Simulation summary

LDA (VWN) predicts that MoSeTe (P6₃mc) has a conduction-band effective mass of 0.53 m_e.